According to r2SCAN, HfZr4Ge4 (space group No. 92) has a DOS at the Fermi level (SOC included) of 0.60 per eV per atom.

According to r2SCAN, La8Rh5Au (space group No. 82) has a DOS at the Fermi level (SOC included) of 0.27 per eV per atom.

At the r2SCAN level, Rh5IrGa6 (space group No. 71) shows a DOS at the Fermi level (SOC included) of 0.36 per eV per atom.

At the r2SCAN level, TlBi2UO8 (space group No. 65) shows a DOS at the Fermi level (SOC included) of 0.18 per eV per atom.

According to r2SCAN, Au3InSn (space group No. 59) has a DOS at the Fermi level (SOC included) of 0.38 per eV per atom.

According to r2SCAN, MgAu6Ga (space group No. 123) has a DOS at the Fermi level (SOC included) of 0.36 per eV per atom.

At the r2SCAN level, Ti5RhSb2 (space group I4/mcm) shows a DOS at the Fermi level (SOC included) of 1.03 per eV per atom.

At the r2SCAN level, Y3Pt4Sn4 (space group No. 71) shows a DOS at the Fermi level (SOC included) of 0.41 per eV per atom.

According to r2SCAN, Hf6CoRu5 (space group No. 71) has a DOS at the Fermi level (SOC included) of 0.35 per eV per atom and a cohesive energy including spin-orbit coupling of 6.72 eV per atom.

At the r2SCAN+rVV10 level, SrLa5Te8 (space group No. 82) shows a DOS at the Fermi level (SOC included) of 0.59 per eV per atom.

At the r2SCAN level, Hf3CoAl3Si2 (space group P-62m) shows a DOS at the Fermi level (SOC included) of 0.42 per eV per atom and a cohesive energy including spin-orbit coupling of 5.38 eV per atom.

At the r2SCAN level, Rh5Ir4Cu (space group No. 123) shows a DOS at the Fermi level (SOC included) of 1.05 per eV per atom and a cohesive energy including spin-orbit coupling of 5.58 eV per atom.

At the r2SCAN level, La2Ir4AuSb3 (space group P-4m2) shows a DOS at the Fermi level (SOC included) of 0.36 per eV per atom.

According to r2SCAN+rVV10, KNpS3 (space group No. 221) has a DOS at the Fermi level (SOC included) of 0.35 per eV per atom.

According to r2SCAN, Pd4PtBi (space group No. 12) has a DOS at the Fermi level (SOC included) of 0.57 per eV per atom.

At the r2SCAN level, Ba2SrTaO6 (space group No. 14) shows a DOS at the Fermi level (SOC included) of 0.43 per eV per atom.